Simulation summary

1. 2×1-reconstructed Si<sub>0.5</sub>Ge<sub>0.5</sub>(100) surface, one F per dimer atom, etch step (*Si)2GeF2 + HF(g) → (*Si)GeF3 + *SiH (HF breaking the Ge-Si back bond; once the site has reacted with 1 F2), four-coordinate germanium site, initial bond distances 1.72 and 1.77 Å to fluorine, 2.39 and 2.40 Å to silicon, 1.22 nm² cell: transition-state theory on ωB97M-V//r2SCAN+rVV10 with a CCSD(T) cluster correction (remark: r2SCAN+rVV10 missed its lab check on barriers; one random arrangement of the alloy) base-10 logarithm of the forward rate per unoccupied site in s⁻¹, from the gas at 1 Torr, 25 °C -26.6, base-10 logarithm of the forward rate per unoccupied site in s⁻¹, from the gas at 1 Torr, 250 °C -14.0, base-10 logarithm of the forward rate per unoccupied site in s⁻¹, from the gas at 1 Torr, 600 °C -7.1, base-10 logarithm of the forward rate constant in s⁻¹ at 25 °C, with the adsorbed state as the initial state -24.4, base-10 logarithm of the forward rate constant in s⁻¹ at 250 °C, with the adsorbed state as the initial state -8.5, base-10 logarithm of the forward rate constant in s⁻¹ at 600 °C, with the adsorbed state as the initial state 0.0